Simulation summary

zinc-blende GaAs (F-43m), vacancy of Ga, charge 0, spin 3/2, about C3v symmetry, nucleus: As with 4 Ga at 2.45 to 2.47 Å, 4.02 Å from the atom with the most spin, mean of 3 alike | PBEsol on HSE06 geometries (remark: not a gapped ground state in this method; rough, as it's sensitive to the k-mesh) | ⁷⁵As nuclear quadrupole coupling constant 17.6 MHz